First-principles data

Within r²SCAN + a Boltzmann size-effect model, hexagonal WC (P-6m2, #187) ((10-10) surface orientation, in-plane transport direction orthogonal to [0001], no grain boundaries, purely diffuse surface scattering) (remark: not checked against measurements; its bulk resistivity comes from a calculation that missed its lab check) is found to have a thin-film resistivity at 295 K (5 nm thick) of 36.4 μΩ cm, a thin-film resistivity at 295 K (10 nm thick) of 25.5 μΩ cm and a thin-film resistivity at 295 K (20 nm thick) of 19.3 μΩ cm. Within r²SCAN + a Boltzmann size-effect model, theta-CuGa2 (P4/mmm, #123) ((100) surface orientation, in-plane transport direction orthogonal to [010], no grain boundaries, purely diffuse surface scattering) (remark: not checked against measurements; its bulk resistivity comes from a calculation that missed its lab check) is found to have a thin-film resistivity at 295 K (5 nm thick) of 21.6 μΩ cm, a thin-film resistivity at 295 K (10 nm thick) of 15.8 μΩ cm and a thin-film resistivity at 295 K (20 nm thick) of 12.5 μΩ cm. Cu (orientation-averaged, single crystal, diffuse surface scattering (p = 0)) was studied in RPBE + a Boltzmann size-effect model, where its thin-film resistivity at 295 K (5 nm thick) equals 7.61 μΩ cm, its thin-film resistivity at 295 K (10 nm thick) equals 4.98 μΩ cm, its thin-film resistivity at 295 K (20 nm thick) equals 3.50 μΩ cm and its thin-film resistivity at 295 K (50 nm thick) equals 2.51 μΩ cm. ScRu3C (Pm-3m) ((111) top surface, current in that plane and perpendicular to [10-1], single crystal with fully diffuse surfaces) was studied in r²SCAN + a Boltzmann size-effect model (remark: not checked against measurements; its bulk resistivity comes from a calculation that missed its lab check), where its thin-film resistivity at 295 K (5 nm thick) equals 25.1 μΩ cm, its thin-film resistivity at 295 K (10 nm thick) equals 19.1 μΩ cm and its thin-film resistivity at 295 K (20 nm thick) equals 16.0 μΩ cm. MgAlSi (Pnma, #62) ((010) surface orientation, in-plane transport direction orthogonal to [100], no grain boundaries, purely diffuse surface scattering) was studied in r²SCAN + a Boltzmann size-effect model (remark: not checked against measurements; its bulk resistivity comes from a calculation that missed its lab check), where its thin-film resistivity at 295 K (5 nm thick) equals 27.8 μΩ cm, its thin-film resistivity at 295 K (10 nm thick) equals 19.8 μΩ cm and its thin-film resistivity at 295 K (20 nm thick) equals 15.1 μΩ cm. SrAu5 (P6/mmm) ((0001) top surface, current along [11-20], single crystal with fully diffuse surfaces) was studied in r²SCAN + a Boltzmann size-effect model (remark: not checked against measurements; its bulk resistivity comes from a calculation that missed its lab check), where its thin-film resistivity at 295 K (5 nm thick) equals 39.3 μΩ cm, its thin-film resistivity at 295 K (10 nm thick) equals 31.9 μΩ cm and its thin-film resistivity at 295 K (20 nm thick) equals 27.5 μΩ cm. Within PBEsol + a Boltzmann size-effect model, MoPt2 (Immm) (averaged over orientations, single crystal with fully diffuse surfaces) (remark: not checked against measurements; its bulk resistivity comes from a calculation that missed its lab check; the lattice has imaginary phonons at 295 K in one or more functionals) is found to have a thin-film resistivity at 295 K (5 nm thick) of 28.0 μΩ cm, a thin-film resistivity at 295 K (10 nm thick) of 22.5 μΩ cm, a thin-film resistivity at 295 K (20 nm thick) of 19.6 μΩ cm and a thin-film resistivity at 295 K (50 nm thick) of 18.0 μΩ cm. ScRu2 (P63/mmc) (averaged over orientations, single crystal with fully diffuse surfaces) was studied in r²SCAN + a Boltzmann size-effect model (remark: not checked against measurements; its bulk resistivity comes from a calculation that missed its lab check), where its thin-film resistivity at 295 K (5 nm thick) equals 76.3 μΩ cm, its thin-film resistivity at 295 K (10 nm thick) equals 70.1 μΩ cm, its thin-film resistivity at 295 K (20 nm thick) equals 67.1 μΩ cm and its thin-film resistivity at 295 K (50 nm thick) equals 65.5 μΩ cm.